Computed values

| formula | symmetry | functional | result | expt. |
|---|---|---|---|---|
| Si13As9 | #10 | r²SCAN | mass density 2.98 g/cm³; E_compound − E_competing phases 30 meV per atom; E_coh per atom 4.00 eV per atom | - |
| Hg4ZnAs2Br4 | #82 | r2SCAN+rVV10 | mass density 6.16 g/cm³; E_compound − E_competing phases 13 meV per atom; E_coh per atom 1.98 eV per atom | - |
| manganous carbonate | #13 | r2SCAN+U | mass density 3.56 g/cm³; E_compound − E_competing phases 35 meV per atom | MnCO3 (rhombohedral, R-3c): density 3.7 g/cm³ (single crystal) |
| VBO4 | I-4 | r2SCAN+U | mass density 2.50 g/cm³; E_compound − E_competing phases 17 meV per atom | - |